DFT results

According to DFT (PBE), Mg1 O2 Zn1 (space group Cm) has a shortest distance from Zn to another atom of 1.995 Å. According to DFT (r2SCAN), Ca3 O4 Zn1 (space group Imm2) (remark: doubtful) has a shortest distance from Zn to another atom of 1.995 Å.